DFT results

(101) surface of α-cristobalite SiO2 with a single-silanol density of 4.9 nm⁻², surface O atom (bonded to Si, and to Hf of the adsorbate; 0.2 Å below the adsorbate-free surface's top heavy atom) beside the adsorbed product of the step O-Hf(C5H5)(NMe2)2* + O3 → O-Hf(C5H5)(NMe2)(NMeCH2-OOOH)* (earlier: HfCp(NMe2)3 binds at O-H and loses NMe2 as HNMe2), surface coverage 0.61 nm⁻² by HSE06 ΔSCF on r²SCAN+rVV10 geometries (remark: its lab check passed, but had no case like this; the product may have lower forms) → EB(O 1s) (adsorbate-free surface E_vac = 0, calibrated to one experimental line) 536.64 eV, EB(O 1s) − EB(substrate O 1s) -1.31 eV